formula, space group, theory, remark, result
Sr3Zn2Al4, C2/m, r²SCAN, -, E_f -0.25 eV/atom
SrSb2S4, Cmcm, r2SCAN+rVV10, -, valence-band separation E_v1 − E_v2 0.20 eV
BaSeS, Cmcm, r2SCAN+rVV10, -, m_e*[001] 0.44 m_e; electron effective mass along a 0.84 m_e; electron effective mass along b 1.5 m_e
tetragonal Cu3SnS4, -, r²SCAN, "metallic, and in good metals electrons carry most of the heat", "Pugh's ratio B/G 2.74; longitudinal elastic wave velocity (v_l) 5.04 km s⁻¹; shear-wave speed c_s 2.50 km s⁻¹; v_m 2.80 km s⁻¹; characteristic Debye temperature Θ 312 K; κ_L,min 0.78 W/m-K"